RPBE gives P at the fcc Cu Σ7 (321)[-111] symmetric tilt GB (1 solute atom per 0.96 nm²) (remark: the same calculation in r2SCAN missed its lab check) a segregation energy from a substitutional site in bulk Cu (negative if bound) (most stable site) of -0.79 eV.